DFT results

With r²SCAN+D3(BJ), we obtain for a neutral niobium vacancy in SnNbS4 [P3m1] (24-atom simulation cell) a DOS near EF (about ±0.4 eV) of 0.178 states/eV per atom.
With MS2, we obtain for a neutral Ni vacancy in CoNiB [Fmmm] (under -2.4% of biaxial strain in the (100) plane ({001} on the underlying tetragonal axes), 24-atom cell) a DOS near EF (about ±0.4 eV) of 0.626 states/eV per atom, a spin polarization near the Fermi level of -23.39 %, a total spin magnetic moment of the cell of 9.204 Bohr magnetons and a largest on-site spin moment of 1.177 Bohr magnetons.
Calculations on a neutral hafnium vacancy in ZrSi2-type HfSi2 (30-atom simulation cell) with LAK yield a DOS near EF (about ±0.4 eV) of 0.203 states/eV per atom.
With LAK, we obtain for a substitutional iron impurity at the cobalt site in NiCoMoSi3 [R3m] (25% Fe doping) (remark: doubtful: the average over energy may be far from the value at the Fermi level itself, and can even change the other way) a DOS near EF (about ±0.4 eV) of 0.470 states/eV per atom.
Calculations on a substitutional antimony impurity at the germanium site (site 4 of 4) in ordered Sn0.375Si0.125Ge0.5 [P3m1] (6.25% Sb doping) with PBE yield a DOS near EF (about ±0.4 eV) of 0.144 states/eV per atom.
With r2SCAN, we obtain for Si5GeC4 [Cm] a DOS near EF (about ±0.4 eV) of 0.153 states/eV per atom.
Calculations on a neutral Ti vacancy (next to 2 Ge, 4 Si and 6 Ti) in WTi3Si3Ge [Pm] (32-atom cell) with r2SCAN yield a DOS near EF (about ±0.4 eV) of 0.603 states/eV per atom.
Calculations on a substitutional titanium impurity at the sodium site in CuNaAs [P6_3/mmc] (1 of 8 replaced) with revPBE (remark: doubtful) yield a DOS near EF (about ±0.4 eV) of 0.448 states/eV per atom.
Calculations on NiFeB [Ima2] with PBEsol yield a DOS near EF (about ±0.4 eV) of 0.809 states/eV per atom, a spin polarization near the Fermi level of -38.87 % and a largest on-site spin moment of 1.757 Bohr magnetons.
Calculations on a neutral Pt vacancy in 1T-PtSe2 [P-3m1] (27-atom cell) with LAK yield a DOS near EF (about ±0.4 eV) of 0.217 states/eV per atom.
Calculations on ordered W0.5Mo0.5Si2 [Cmme] with PBEsol yield a DOS near EF (about ±0.4 eV) of 0.125 states/eV per atom.
Calculations on a neutral carbon vacancy in HfTiCN [R3m] (28-atom simulation cell) with MS2 yield a DOS near EF (about ±0.4 eV) of 0.301 states/eV per atom.
Calculations on post-perovskite IrCaO3 with r2SCAN yield a DOS near EF (about ±0.4 eV) of 0.531 states/eV per atom and a largest on-site spin moment of 0.000 Bohr magnetons.
With r2SCAN, we obtain for ordered Zr0.25Ti0.75N [C2/m] a DOS near EF (about ±0.4 eV) of 0.389 states/eV per atom.
Calculations on a substitutional zinc impurity at the palladium site in AlPdTiAs [Pmn2_1] (12.5% Zn doping) with PBEsol yield a DOS near EF (about ±0.4 eV) of 0.735 states/eV per atom.
Calculations on ordered PtSeTe0.5S0.5 [Pm] with LDA yield a DOS near EF (about ±0.4 eV) of 0.290 states/eV per atom.
With PBEsol+D3, we obtain for In3NAs2 [P3m1] a DOS near EF (about ±0.4 eV) of 0.139 states/eV per atom.
Calculations on a neutral single vacancy in Nb (32-atom simulation cell) with PBE (remark: doubtful) yield a DOS near EF (about ±0.4 eV) of 1.276 states/eV per atom.
Calculations on a substitutional gallium impurity at the cobalt site in NiCo2Mo2 [I4/mmm] (1 of 10 replaced) with r2SCAN yield a DOS near EF (about ±0.4 eV) of 0.793 states/eV per atom, a spin polarization near the Fermi level of -32.49 %, a total spin magnetic moment of the cell of 18.5 Bohr magnetons and a largest on-site spin moment of 1.771 Bohr magnetons.
Calculations on a substitutional arsenic impurity at the germanium site (7-fold site) in NiPt5Ge3Si [Amm2] (1 of 9 replaced) with PBE yield a DOS near EF (about ±0.4 eV) of 0.407 states/eV per atom.
Calculations on Cd substituting for In (11-fold site) in Ni2In3 [P-3m1] (1 in 18) with LDA yield a DOS near EF (about ±0.4 eV) of 0.359 states/eV per atom.
With PBE+D3(BJ), we obtain for K4SbP2 [Cmcm] a DOS near EF (about ±0.4 eV) of 0.247 states/eV per atom and a ΔH_mix relative to K4Sb3 (Cmcm) and K4P3 (Cmcm) of 53.52 meV per atom.
Calculations on Al3Pt2 [P-3m1] (ε_biaxial = -0.8%, strain plane (0001)) with PBEsol yield a DOS near EF (about ±0.4 eV) of 0.186 states/eV per atom.
With r2SCAN, we obtain for CuGaSe2 [P4/mmm] a DOS near EF (about ±0.4 eV) of 0.390 states/eV per atom.